Q: What does PBEsol give for neutral antisite Ag on the S sublattice (6-fold site) in CrAgS₂ (space group R3m, No. 160) (cell size N_atoms = 28)?
A: The average displacement of first-nearest-neighbor atoms away from the defect site is 0.199 Å and the largest host-atom relaxation distance is 0.475 Å.

Q: What does PBEsol give for a neutral Ta vacancy defect in NbTaC₂ (space group P6̄m2, No. 187) (cell size N_atoms = 32)?
A: The average displacement of first-nearest-neighbor atoms away from the defect site is 0.059 Å and the largest host-atom relaxation distance is 0.114 Å.

Task: estimate the PBEsol result for neutral antisite Al on the Ru sublattice in Al₂CoRu (space group Fm3̄m, No. 225) (cell size N_atoms = 32).
Answer: average displacement of first-nearest-neighbor atoms away from the defect site 0.089 Å and largest host-atom relaxation distance 0.089 Å

Q: What does PBE give for a neutral Ti vacancy defect (5-fold site) in Ti₂SrBaO₆ (space group P4mm, No. 99) (cell size N_atoms = 30)?
A: The average displacement of first-nearest-neighbor atoms away from the defect site is 0.161 Å and the largest host-atom relaxation distance is 0.252 Å.